{"formula": "methylated a-SiO2 (SiOCH model) with 2.8 Si-CH3 and 1.4 OH per nm²", "case": "(1-ethyl-1,4-cyclohexadiene)(ethylbenzene)ruthenium adsorbed on a full inhibitor layer of (dimethylamino)trimethylsilane (bound by SiMe3(NMe2) + H* → SiC3H9* + C2H7N; 0.7 per nm²), 1.45 nm² supercell", "xc": "r2SCAN+rVV10", "remark": "not checked against measurements; crowded by its periodic images; one patch of a glass that a learned potential made; the slab may have a lower form", "molecular adsorption energy (negative if bound) [eV]": -0.79}
{"formula": "diamond cubic silicon", "sg": "Fd-3m", "case": "substitutional tin dopant complexed with a native silicon interstitial, total magnetic moment 0 μB for q = +2 and 1 μB for q = +1", "xc": "DD-r2SCAN", "remark": "one charge is never the lowest (negative U)", "mass-weighted displacement ΔQ between the charge states (+2/+1) [amu^½ Å]": 2.67, "largest displacement of an atom between the charge states (+2/+1) [Å]": 0.44}
{"formula": "otherwise H-covered 4H-SiC(11-20)", "case": "reaction C2H4(g) → C2H4* (addition to dangling bonds; one C atom bonds to each site) at two top atoms that surface each other across a trough (bare Si and bare C), 1.07 nm² cell", "xc": "r2SCAN+rVV10", "zero-point correction to the reaction energy (from the separated reactants to the product) [eV]": 0.19}
{"formula": "the gas-phase reaction AsMe2(iPr) → AsMe2 + iPr", "xc": "a collision-limit estimate on ωB97M(2)//PBE0-D3(BJ)", "remark": "not checked against measurements", "log10 of an upper bound on the high-pressure rate constant in s⁻¹ (200 °C)": -8.7, "log10 of an upper bound on the high-pressure rate constant in s⁻¹ (300 °C)": -3.7, "log10 of an upper bound on the high-pressure rate constant in s⁻¹ (400 °C)": -0.2}
{"formula": "Al2Ca", "sg": "Fd-3m", "case": "carbon interstitial", "xc": "RPBE + defect scattering theory", "remark": "not checked against measurements", "residual resistivity in the dilute limit [μΩ cm per at.%]": 14.7}
{"formula": "cluster of 4 Mo atoms on a single layer of 1T-SnS2", "case": "best structure from the search, no reaction with the substrate", "xc": "rev-vdW-DF2", "remark": "the same calculation in r2SCAN+rVV10 missed its lab check; rests on an intact structure that is metastable against reacting with the surface; a cluster reacted with the surface in this method; the flat form isn't level", "binding energy per atom against isolated adatoms (positive if bound) [eV]": 0.24, "energy to detach one atom as an isolated adatom [eV]": 1.84, "energy per atom relative to the bulk metal [eV]": 1.62, "binding energy per atom against free atoms (positive if bound) [eV]": 5.14}
{"formula": "a Si dangling bond (backed by three O) near the interface of SiO2 on Si(001) (model 3)", "case": "3.6 Å into the amorphous SiO2 from interface 2, total charge 0, reaction: Si-H + HF → Si-F + H2", "xc": "DFT-r2SCAN", "remark": "one path at one site in one model; more than one step, with one saddle converged; only H's modes are counted; not checked against measurements", "zero-point correction to the forward barrier (with hydrogen) [eV]": -0.140, "zero-point correction to the forward barrier (with deuterium) [eV]": -0.099, "zero-point correction to the reverse barrier (with hydrogen) [eV]": 0.047, "zero-point correction to the reverse barrier (with deuterium) [eV]": 0.033, "zero-point correction to the reaction energy (with hydrogen) [eV]": -0.187, "zero-point correction to the reaction energy (with deuterium) [eV]": -0.132}
{"formula": "the aqueous cleavage of the Si-H bond of Si(OSiH3)3-H (a cluster model of silicon's native oxide) by NH3", "case": "3 further explicit waters, etchant at 1 mol/L, associative path", "xc": "LC-ωPBE-D3(BJ)/SMD//B3LYP-D4", "remark": "this method missed its lab check; the change with temperature is unreliable", "log10 of the Eyring rate per bond in s⁻¹ (80 °C, 1 mol/L of etchant)": -8.2}
{"formula": "β-Si3N4", "sg": "P63/m", "case": "O migration by the interstitial mechanism, path: the lowest for long-range travel along one line, charge 0", "xc": "DFT-PBEsol", "remark": "not checked against measurements", "lowest principal value of the saddle's elastic dipole less the ground state's orientation average (positive if it expands the crystal) [eV]": -3.1, "middle principal value of the saddle's elastic dipole less the ground state's orientation average (positive if it expands the crystal) [eV]": 4.3, "highest principal value of the saddle's elastic dipole less the ground state's orientation average (positive if it expands the crystal) [eV]": 8.0}
{"formula": "gas-phase dissociation ZnCl(hmds)⁻ → ZnCl⁻ + hmds", "case": "hmds: bis(trimethylsilyl)amido", "xc": "ωB97M-V//ωB97X-D3(BJ)", "remark": "not checked against measurements", "dissociation energy at 0 K [eV]": 2.51}
{"formula": "gas-phase dissociative ionization e⁻ + AcOnBu → nBu⁺ (rearranged) + OAc + 2 e⁻", "case": "parent molecule: butyl acetate", "xc": "PBE0-D3(BJ)//ωB97X-D3(BJ)", "thermochemical threshold energy at 0 K [eV]": 10.62}
{"formula": "a-InGaZnO4 model prepared by cooling at 270 K/ps", "case": "Zn atom (bonded to 5 O at 1.97 to 2.26 Å), non-defective cell, melt-quench realization 8", "xc": "DFT-r2SCAN", "remark": "such values missed their lab check; a learned potential made the glass", "quadrupole coupling C_Q of ⁶⁷Zn [MHz]": 19.9, "field-gradient asymmetry η": 0.43}